Calculated properties

compound; case; method; remark; result
gaseous Fe(CO)5; name: pentacarbonyliron; ωB97M-V//ωB97X-D3(BJ); "far from the other functionals; the double hybrid and the other functionals disagree; may be wrong, to judge by measurements"; IP_ad 7.30 eV
gaseous GeF3I; name: trifluoroiodogermane; r²SCAN-D4//ωB97X-D3(BJ); not checked against measurements; "IP_ad 10.58 eV; adiabatic electron affinity (AEA) 2.19 eV"
gaseous MoOCl(NEtMe); name: chloro(ethylmethylamido)oxomolybdenum; B2GP-PLYP-D3(BJ)//ωB97X-D3(BJ); "not checked against measurements; a ground state's spin is unsure; spin-contaminated"; IP_ad 7.39 eV
gaseous CHF2CFCF3; -; ωB97M-V//ωB97X-D3(BJ); not checked against measurements; IP_ad 9.64 eV